{"compound": "Cs2 Pb2 S2 Te1", "space_group": "C2/m, no. 12", "method": "r²SCAN+rVV10", "number of electrons in occupied 5p states per Cs atom": 6.0, "VBM-referenced center of mass of the occupied Cs 5p partial DOS [eV]": -8.81, "number of electrons in occupied 6s states per Pb atom": 1.9, "VBM-referenced center of mass of the occupied Pb 6s partial DOS [eV]": -7.51, "number of electrons in occupied 6p states per Pb atom": 1.7, "number of electrons in occupied 5s states per Te atom": 1.8}
{"compound": "KCeNiS3", "space_group": "Cmcm", "method": "DFT (r2SCAN)", "cell volume per atom [Å3/atom]": 24.2}
{"compound": "Cs2SrPa2O7", "space_group": "I4/mmm", "method": "r²SCAN shifted to the HSE06 gap", "direct absorption edge (α = 1 μm⁻¹) [eV]": 5.45, "theoretical absorption threshold measured from the band-gap energy [eV]": 0.39, "direct absorption edge (α = 10 μm⁻¹) [eV]": 5.97, "α_dir(589 nm) [per μm]": 0.00, "photovoltaic efficiency limit of a 0.5 μm film from direct optical transitions [%]": 0.0}
{"compound": "Al4 Ir5 Sc1", "space_group": "P4/mmm, no. 123", "method": "DFT (r2SCAN)", "number of electrons in occupied 3d states per Sc atom": 1.8, "E_F-referenced center of mass of the occupied Sc 3d partial DOS [eV]": -2.38, "number of electrons in occupied 5d states per Ir atom": 8.2, "E_F-referenced center of mass of the occupied Ir 5d partial DOS [eV]": -3.34, "number of electrons in occupied 3p states per Al atom": 2.2, "E_F-referenced center of mass of the occupied Al 3p partial DOS [eV]": -5.01}